Calculated properties

- a (110) superlattice of perovskite SrTiO3 and BaTiO3, 1 and 1 cation planes in turn, stress-free, space group Pm, pseudocubic axes a ≤ b, single domain at 0 K and fixed strain: PBEsol (remark: the same calculation in r2SCAN+rVV10 missed its lab check; the cell is polar, so this may be a frozen ferroelectric's response; omits the quantum motion that keeps real SrTiO3 non-polar) orientationally averaged static dielectric constant 149, static permittivity ε_⊥ perpendicular to the layers 66.4, static dielectric constant along a 87.3, static relative permittivity along the b axis 87.3, static dielectric constant along c 273
- gas-phase reaction [Cu(OMe)]2 → 2 Cu(OMe): r2SCAN-D4//PBE0-D3(BJ) (remark: not checked against measurements) dissociation enthalpy at 298 K 222.0 kJ mol⁻¹
- two hydrogen atoms substituting for one oxygen atom in a low-density amorphous InGaZnO₄ model (5.24 g/cm³): DD-PBE0 (remark: a learned potential made the glass; not checked against measurements) standard deviation of the per-H reaction energy for H uptake by the vacancy from H₂ gas across sites, charge state 0 when empty, 0 when filled, E_F at the conduction band minimum 0.22 eV, standard deviation of the per-H reaction energy for H uptake by the vacancy from H₂ gas across sites, charge state +2 when empty, 0 when filled, E_F at the conduction band minimum 0.28 eV
- SiH adlayer on Si-terminated TaSi₂(101̄2), surface cell area 1.53 nm²: rev-vdW-DF2 Φ at 0.7 adsorbates per nm² 4.89 eV, average Bader charge per adsorbate at a coverage of 0.7 nm⁻² -0.21 e, Φ at 2.0 adsorbates per nm² 4.75 eV, average Bader charge per adsorbate at a coverage of 2.0 nm⁻² -0.19 e, Φ at 3.9 adsorbates per nm² 4.62 eV, average Bader charge per adsorbate at a coverage of 3.9 nm⁻² -0.20 e